Within hybrid DFT (HSE06), NiBrCl2 (P2/m) is found to have a calculated least direct gap of 1.65 eV.

orthorhombic AgCsSe (Pnma, orthorhombic) was studied in r2SCAN+rVV10, where its net magnetic moment equals 0.0 μB/atom.

Within DFT-PBE, monoclinic Hf2Tl3Rb2F13 (C2/m, monoclinic) is found to have a volume of 20 Å³/atom.

CuPt-ordered AlGaAs2 was studied in r2SCANh, where its formation energy equals -0.6 eV/atom.

rhombohedral Li2SiTeO6 (R3, rhombohedral) was studied in hybrid DFT (HSE06), where its calculated least direct gap equals 5.80 eV.

cubic Rb3CsCl4 (Im-3m, cubic) was studied in evGW0, where its calculated band gap equals 8.6 eV.

cubic Laves phase Ir2Tm was studied in DFT-PBE (remark: 4f moments left out), where its net magnetic moment equals 0.0 μB/atom. As measured, it has a saturation moment per atom of 0.973 μB (cubic Laves).

ZrCl2 (P-1) was studied in r2SCAN+rVV10, where its net magnetic moment equals 0.0 μB/atom.

Within DFT-PBE, hexagonal SnAuLa (P63mc, hexagonal) is found to have a density of 9.47 g/cm³, an energy above competing phases of -85 meV/atom, a cohesive energy of 4.36 eV/atom and a states at Fermi level of 0.11 per eV per atom.

Within DFT-PBE, Pd4Ge (I4/m) is found to have a net magnetic moment of 0.0 μB/atom.

Within hybrid DFT (HSE06), tetragonal Au2BaO2 (I41/amd, tetragonal) is found to have a calculated least direct gap of 2.52 eV.

hexagonal Pb3Zr5 (P63/mcm, hexagonal) was studied in DFT (r2SCAN), where its density equals 9.47 g/cm³, its energy above competing phases equals -29 meV/atom, its cohesive energy equals 4.98 eV/atom and its states at Fermi level equals 0.56 per eV per atom.

Within hybrid DFT (HSE06), monoclinic SbAs3TeS5 (P21, monoclinic) is found to have a calculated band gap of 1.8 eV.

cubic HfBaF6 (Fm-3m, cubic) was studied in hybrid DFT (HSE06), where its formation energy equals -4.0 eV/atom.

monoclinic Hg2OBr (C2/c, monoclinic) was studied in r2SCAN+rVV10, where its density equals 9.69 g/cm³, its energy above competing phases equals 5 meV/atom and its cohesive energy equals 1.92 eV/atom.

Within HSEsol, cubic ZnMg3Se4 (P-43m, cubic) is found to have a calculated least direct gap of 3.14 eV, a density of 3.78 g/cm³ and an energy above competing phases of 34 meV/atom.

Within hybrid DFT (HSE06), monoclinic TaSrO2N (Cc, monoclinic) is found to have a net magnetic moment of 0.0 μB/atom.

Within r2SCAN+U, monoclinic Na2Mn3As3O12 (C2/c, monoclinic) is found to have a formation energy of -1.9 eV/atom.

Within DFT (r2SCAN), AgC4N3 (Ima2) is found to have a volume of 16 Å³/atom.

tetragonal Sn2Ir2RuZr2 (P-4m2, tetragonal) was studied in DFT-PBE, where its density equals 11.23 g/cm³, its energy above competing phases equals 75 meV/atom, its cohesive energy equals 6.38 eV/atom and its states at Fermi level equals 0.34 per eV per atom.

orthorhombic CrCsCl3 (C2221, orthorhombic) was studied in r2SCAN+rVV10, where its largest atomic moment equals 3.43 μB, its magnetisation equals 0.00 T and its lead of parallel spins over the best other order equals -21 meV per magnetic atom. In the lab, CrCsCl3 (phase not stated) shows an ordered moment of 3.2 μB (for Cr, neutron diffraction).

monoclinic Pd2IrMn3 (P2/m, monoclinic) was studied in DFT-PBE, where its formation energy equals -0.3 eV/atom.

CoMnF4 (Cmmm) (transition: Curie) was studied in r2SCAN+U fit to orders, where its Curie-Weiss temperature by the fit to orders equals -76 K, its magnon bandwidth by the fit to orders equals 15 meV and its spin-wave stiffness by the fit to orders equals 103 meV Å².

Within r2SCAN+U, MnTcBr6 (P312) is found to have a density of 4.90 g/cm³.

Within hybrid DFT (HSE06), monoclinic ZnSiTe3 (C2/m, monoclinic) is found to have a calculated least direct gap of 1.67 eV.

Within DFT (r2SCAN), orthorhombic IrCaGe (Pnma, orthorhombic) is found to have a density of 8.99 g/cm³, a cohesive energy of 5.09 eV/atom and a states at Fermi level of 0.47 per eV per atom.

Within r2SCAN+rVV10, ZrTiN2Cl2 (P21/m) (no spin) is found to have a density of 3.62 g/cm³ and a cohesive energy of 5.85 eV/atom.

orthorhombic V2PbO5 (Pmmn, orthorhombic) was studied in constrained RPA (on PBEsol's bands without spin), where its repulsion U in the frontier d bands by constrained RPA equals 1.4 eV, its ratio U/W of the frontier d bands by constrained RPA equals 1.29 and its ratio of the cost of moving an electron between two ions to its orbitals' spread by hopping equals 1.45.

Within DFT (r2SCAN), MgGaCrS4 (Imma) is found to have a density of 3.48 g/cm³, an energy above competing phases of 29 meV/atom and a cohesive energy of 3.97 eV/atom.

Tl2NpF6 (Cmcm) was studied in DFT (r2SCAN), where its net magnetic moment equals 0.0 μB/atom.

Within the learned potential PET-MAD, at its own relaxed structure and not DFT's, hexagonal Ca3Sr3As4 (P63mc, hexagonal) is found to have a volume in a learned potential, at its own relaxed structure of 30.80 Å³ per atom, a formation energy in a learned potential, at its own relaxed structures of -1.245 eV per atom and an energy above rivals in a learned potential, at its own relaxed structures of 144 meV per atom.

LuSc2Hf6 (Cm) was studied in DFT (r2SCAN), where its net magnetic moment equals 0.0 μB/atom.